{"formula": "a-HfO₂ (6.7 OH/nm²)", "case": "reaction O-H* + Y(MeCp)3 → O-Y(MeCp)2* + MeCpH (Y(MeCp)3 = tris(methylcyclopentadienyl)yttrium) at a full inhibitor layer of butanethiol (bound by BuSH + OH* → C4H9S* + H2O; 3.3 per nm²), 1.19 nm² supercell", "xc": "HSE06-D3(BJ)//r2SCAN+rVV10", "remark": "not checked against measurements; a spectator ligand has slipped on or left its metal; a surface atom is drawn up, over an unknown barrier; an unconfirmed saddle; one patch of a glass that a learned potential made", "saddle-point energy relative to the isolated reactants [eV]": 1.31, "inhibitor-induced shift in transition-state energy (inhibited minus uninhibited surface, each at its best site) [eV]": 2.35}
{"formula": "bare W(110) slab", "case": "reaction MoO2Br2 → MoO2Br* + Br* at a full inhibitor layer of aniline (bound by aniline → C6H6N* + ½ H2; 2.7 per nm²), less one molecule per cell,, 1.48 nm² supercell", "xc": "optB88-vdW//r2SCAN+rVV10", "remark": "not checked against measurements", "saddle-point energy relative to the isolated reactants [eV]": -5.08, "activation barrier from the adsorbed state [eV]": 0.24, "inhibitor-induced shift in transition-state energy (inhibited minus uninhibited surface, each at its best site) [eV]": -0.11, "ΔE_rxn (separated reactants → adsorbed products) [eV]": -5.14}